a substitutional Ru impurity at a lattice site 1.4 Å beneath the (100) surface of Mo was studied in RPBE on rescaled rev-vdW-DF2 geometries (remark: the same calculation in rev-vdW-DF2 missed its lab check on pure metals), where its substitution energy (Ru taken from solid Ru, Mo returned to solid Mo) equals 0.51 eV and its segregation energy (from the like site 4.6 Å deep, negative if this site is favored) equals 0.11 eV.
Sn in place of one Ti atom 1.8 Å below the Si-terminated C54-TiSi2(111) surface (axes a < b < c, Sn relaxes off the site) was studied in rev-vdW-DF2 (remark: this method missed its lab check on pure metals; the clean surface is partly reconstructed; metastable, as the impurity lies lower away from the site), where its substitution energy (Sn taken from solid α-Sn, Ti returned to solid Ti) equals 3.17 eV and its segregation energy (from the like site 4.7 Å deep, negative if this site is favored) equals -1.40 eV.
Within rev-vdW-DF2, a substitutional Ti impurity at a lattice site 3.0 Å beneath the (10-10) surface of Ru (remark: this method missed its lab check on pure metals) is found to have a substitution energy (Ti taken from solid Ti, Ru returned to solid Ru) of -1.33 eV and a segregation energy (from the like site 4.6 Å deep, negative if this site is favored) of -0.23 eV.
substitutional Mn at a lattice site 4.6 Å below the stepped Ir(211) surface was studied in rev-vdW-DF2 (remark: this method missed its lab check on pure metals), where its substitution energy (Mn taken from a free Mn atom, Ir returned to solid Ir) equals -4.44 eV.
Within rev-vdW-DF2, Ni substituting for one Ta atom at a depth of 1.2 Å in Si-terminated TaSi₂(10-12) (remark: this method missed its lab check on pure metals) is found to have a substitution energy (Ni taken from ferromagnetic solid Ni, Ta returned to solid Ta) of 0.85 eV and a segregation energy (from the like site 4.2 Å deep, negative if this site is favored) of -1.50 eV.
Ni/Si-terminated NiSi(111) with one Ni atom 1.7 Å below the surface replaced by Ag (axes b < a < c) was studied in RPBE on rescaled rev-vdW-DF2 geometries (remark: the same calculation in rev-vdW-DF2 missed its lab check on pure metals; metastable, as the impurity lies lower away from the site), where its substitution energy (Ag taken from solid Ag, Ni returned to ferromagnetic solid Ni) equals 2.09 eV and its segregation energy (from the like site 4.0 Å deep, negative if this site is favored) equals -0.25 eV.
Ta substituting for one Pt atom at a depth of 4.0 Å in Si-terminated PtSi(011) (axes b < a < c) was studied in rev-vdW-DF2 (remark: this method missed its lab check on pure metals), where its substitution energy (Ta taken from solid Ta, Pt returned to solid Pt) equals 1.12 eV.
Within rev-vdW-DF2, Al/Ir-terminated IrAl(110) with one Al atom 4.4 Å below the surface replaced by W (remark: this method missed its lab check on pure metals) is found to have a substitution energy (W taken from solid W, Al returned to solid Al) of 3.27 eV.
Within RPBE on rescaled rev-vdW-DF2 geometries, substitutional Ru at the Mo site 5.0 Å below the Si-terminated (112) surface of tetragonal MoSi₂ (remark: the same calculation in rev-vdW-DF2 missed its lab check on pure metals) is found to have a substitution energy (Ru taken from solid Ru, Mo returned to solid Mo) of 0.04 eV.
I in place of one Si atom in the top plane of the Si-terminated MnP-type RhSi(011) surface (axes b < a < c, I relaxes off the site) was studied in r2SCAN+rVV10 on rescaled rev-vdW-DF2 geometries (remark: the same calculation in rev-vdW-DF2 missed its lab check on pure metals), where its substitution energy (I taken from gaseous HI minus ½ H2, Si returned to solid Si) equals -0.38 eV.
Pt in place of one Rh atom in the top plane of the stepped Rh(211) surface was studied in BEEF-vdW on rescaled rev-vdW-DF2 geometries (remark: the same calculation in rev-vdW-DF2 missed its lab check on pure metals), where its substitution energy (Pt taken from solid Pt, Rh returned to solid Rh) equals -0.42 eV and its segregation energy (from the like site 4.5 Å deep, negative if this site is favored) equals -0.38 eV.
substitutional Hf at a top-layer Si site of the Si-terminated IrSi(011) surface (axes b < a < c) was studied in rev-vdW-DF2 (remark: this method missed its lab check on pure metals), where its substitution energy (Hf taken from solid Hf, Si returned to solid Si) equals -0.04 eV.
O_Al in Al₃Ti(110) (Al termination, depth 1.1 Å) (O relaxes off the site) was studied in r2SCAN+rVV10 on rescaled rev-vdW-DF2 geometries (remark: the same calculation in rev-vdW-DF2 missed its lab check on pure metals; metastable, as a structure with a displaced host atom lies lower), where its substitution energy (O taken from gaseous H2O minus H2, Al returned to solid Al) equals 0.38 eV and its segregation energy (from the like site 4.0 Å deep, negative if this site is favored) equals -0.56 eV.
Within rev-vdW-DF2, Zn substituting for one Si atom at a depth of 2.1 Å in Sc-terminated ScSi(010) (axes c < a < b) (remark: this method missed its lab check on pure metals; run without spin, though it may be magnetic) is found to have a substitution energy (Zn taken from solid Zn, Si returned to solid Si) of 0.91 eV.
Within BEEF-vdW on rescaled rev-vdW-DF2 geometries, S in place of one Si atom 0.5 Å below the Si-terminated tetragonal WSi2(112) surface (S relaxes off the site) (remark: the same calculation in rev-vdW-DF2 missed its lab check on pure metals; metastable, as a structure with a displaced host atom lies lower) is found to have a substitution energy (S taken from gaseous H2S minus H2, Si returned to solid Si) of -0.64 eV and a segregation energy (from the like site 4.4 Å deep, negative if this site is favored) of -1.91 eV.
Within BEEF-vdW on rescaled rev-vdW-DF2 geometries, Co/Si-terminated CoSi(100) with one Co atom 0.1 Å below the surface replaced by C (C relaxes off the site) (remark: the same calculation in rev-vdW-DF2 missed its lab check on pure metals; the clean slab may be magnetic) is found to have a substitution energy (C taken from gaseous CH4 minus 2 H2, Co returned to ferromagnetic solid Co) of 3.60 eV.
Cu in place of one Co atom 0.7 Å below the Si-terminated CoSi2(111) surface was studied in r2SCAN+rVV10 on rescaled rev-vdW-DF2 geometries (remark: the same calculation in rev-vdW-DF2 missed its lab check on pure metals; the thin clean slab is slightly more stable with its upper planes slid), where its substitution energy (Cu taken from solid Cu, Co returned to ferromagnetic solid Co) equals 0.70 eV and its segregation energy (from the like site 3.8 Å deep, negative if this site is favored) equals -0.47 eV.
Within rev-vdW-DF2, substitutional F at the Cu site 3.5 Å below the Al-terminated θ-CuAl₂(001) surface (F relaxes off the site) (remark: this method missed its lab check on pure metals) is found to have a substitution energy (F taken from gaseous HF minus ½ H2, Cu returned to solid Cu) of 0.71 eV.
Within r2SCAN+rVV10 on rescaled rev-vdW-DF2 geometries, Ge in place of one Si atom 4.6 Å below the Si-terminated NiSi2(111) surface (remark: the same calculation in rev-vdW-DF2 missed its lab check on pure metals) is found to have a substitution energy (Ge taken from solid Ge, Si returned to solid Si) of 0.53 eV.
Within r2SCAN+rVV10 on rescaled rev-vdW-DF2 geometries, Mn in place of one Al atom 2.4 Å below the Al(111) surface (remark: the same calculation in rev-vdW-DF2 missed its lab check on pure metals) is found to have a substitution energy (Mn taken from a free Mn atom, Al returned to solid Al) of -3.93 eV and a segregation energy (from the like site 4.7 Å deep, negative if this site is favored) of 0.05 eV.
P substituting for one Zr atom at a depth of 4.6 Å in Si-terminated ZrSi₂(021) (axes c < a < b, P relaxes off the site) was studied in RPBE on rescaled rev-vdW-DF2 geometries (remark: the same calculation in rev-vdW-DF2 missed its lab check on pure metals; metastable, as a structure with a displaced host atom lies lower), where its substitution energy (P taken from gaseous PH3 minus 3/2 H2, Zr returned to solid Zr) equals 4.12 eV.
substitutional Pt at the Si site 4.2 Å below the Ru/Si-terminated CsCl-type RuSi(110) surface was studied in rev-vdW-DF2 (remark: this method missed its lab check on pure metals), where its substitution energy (Pt taken from solid Pt, Si returned to solid Si) equals 2.51 eV.
the Mo_Co defect 2.1 Å beneath the Al/Co-terminated (110) surface of CoAl was studied in r2SCAN+rVV10 on rescaled rev-vdW-DF2 geometries (remark: the same calculation in rev-vdW-DF2 missed its lab check on pure metals; the slab may have a lower magnetic state), where its substitution energy (Mo taken from solid Mo, Co returned to ferromagnetic solid Co) equals 1.76 eV and its segregation energy (from the like site 4.1 Å deep, negative if this site is favored) equals -0.77 eV.